{"formula": "tetragonal intermetallic TaVCo2", "sg": "P4/mmm", "xc": "r2SCAN", "G [GPa]": 94.9, "Young's modulus [GPa]": 247, "ν": 0.30, "mass per unit volume [g/cm3]": 10.9, "incompressibility K [GPa]": 208, "A_U": 0.13}
{"formula": "tetragonal La2AcO4Br", "sg": "P4/mmm", "xc": "r2SCAN", "number of 5d electrons per lanthanum atom in filled states": 1.3, "occupied La 5d band centre relative to the VBM [eV]": -1.85, "number of 4f electrons per lanthanum atom in filled states": 0.2, "occupied La 4f band centre relative to the VBM [eV]": -1.04, "number of 6d electrons per actinium atom in filled states": 1.0, "occupied Ac 6d band centre relative to the VBM [eV]": -1.75}
{"formula": "monoclinic sodium calcium scandium chloride (NaCa2ScCl8)", "sg": "P2/m", "xc": "r2SCAN+rVV10", "volume [A^3/atom]": 25.8}
{"formula": "Sc4Bi2SbSe", "sg": "P2/m", "xc": "r2SCAN+rVV10", "imaginary part of the interband dielectric function at 0.5 eV": 6.7, "imaginary part of the interband dielectric function at 0.75 eV": 9.4, "imaginary part of the interband dielectric function at 1 eV": 11, "imaginary part of the interband dielectric function at 1.25 eV": 12, "imaginary part of the interband dielectric function at 1.5 eV": 13, "imaginary part of the interband dielectric function at 2 eV": 12}